We ran DFT-PBE on Sb4Ga4P5As3 (space group Cm) and found that its electronic density of states near the Fermi level (within about 0.4 eV) is 0.184 states/eV per atom.
When Ir8GeSi7 (space group Cm) (keeping the Ni8GeSi7 lattice) is calculated with DFT-PBEsol, the electronic density of states near the Fermi level (within about 0.4 eV) is 0.325 states/eV per atom.
We ran DFT (LDA) on NiCo3Si8 (space group Cmmm) and found that its electronic density of states near the Fermi level (within about 0.4 eV) is 0.272 states/eV per atom.
We ran AM05 on niobium(IV) oxide (space group C2/m) (+1.2% biaxial strain parallel to (100)) and found that its electronic density of states near the Fermi level (within about 0.4 eV) is 0.293 states/eV per atom.
We ran RPBE on Ge2BiGa3S8 (space group C222) and found that its electronic density of states near the Fermi level (within about 0.4 eV) is 0.180 states/eV per atom.
When HfTi3Se8 (space group Cmmm) is calculated with vdW-DF2 (remark: doubtful), the electronic density of states near the Fermi level (within about 0.4 eV) is 0.627 states/eV per atom and the spin polarisation in the vicinity of the Fermi level is 54.71 %.
We ran DFT-r2SCAN on BaScIr6Si4 (space group P6/mmm) (remark: doubtful) and found that its electronic density of states near the Fermi level (within about 0.4 eV) is 0.315 states/eV per atom.
When TaNb2W3 (space group Pm) is calculated with DFT (LDA), the electronic density of states near the Fermi level (within about 0.4 eV) is 0.694 states/eV per atom.
When NiFe (space group R-3m) is calculated with RPBE, the electronic density of states near the Fermi level (within about 0.4 eV) is 0.964 states/eV per atom, the spin polarisation in the vicinity of the Fermi level is -51.95 % and the highest spin magnetic moment among all atomic sites is 2.556 Bohr magnetons. When Fe0.5Ni0.5 (alloy, Fm-3m) is measured, the ordered moment is 2.6 μB (for Fe, neutron diffraction and magnetometry).
When Mo4AlS8 (space group F-43m) (+1.5% biaxial strain in the (001) plane) is calculated with DFT-PBEsol (remark: doubtful: the average over energy may be far from the value at the Fermi level itself, and can even change the other way), the electronic density of states near the Fermi level (within about 0.4 eV) is 0.368 states/eV per atom and the spin polarisation in the vicinity of the Fermi level is -13.26 %.
When Ge3BiGaTe6 (space group R3m) (-2.4% biaxial strain parallel to (0001)) is calculated with vdW-DF-cx (remark: doubtful: the average over energy may be far from the value at the Fermi level itself, and can even change the other way), the electronic density of states near the Fermi level (within about 0.4 eV) is 0.338 states/eV per atom.
When Zr3Ta3Mo2Si4 (space group Amm2) is calculated with revPBE, the electronic density of states near the Fermi level (within about 0.4 eV) is 0.652 states/eV per atom.
When RuMn3Se8 (space group R-3) is calculated with DFT-r2SCAN, the electronic density of states near the Fermi level (within about 0.4 eV) is 0.231 states/eV per atom, the spin polarisation in the vicinity of the Fermi level is -57.66 % and the highest spin magnetic moment among all atomic sites is 1.345 Bohr magnetons.
When PtMo3Te8 (space group Pmm2) (+1.5% biaxial strain parallel to (010)) is calculated with r²SCAN+SOC, the electronic density of states near the Fermi level (within about 0.4 eV) is 0.400 states/eV per atom.
We ran LAK on InB5As2Sb4 (space group P3m1) and found that its electronic density of states near the Fermi level (within about 0.4 eV) is 0.080 states/eV per atom.
We ran DFT-PBEsol on TaCrN2 (space group P-6) and found that its electronic density of states near the Fermi level (within about 0.4 eV) is 0.503 states/eV per atom, its spin polarisation in the vicinity of the Fermi level is 56.23 % and its highest spin magnetic moment among all atomic sites is 1.471 Bohr magnetons.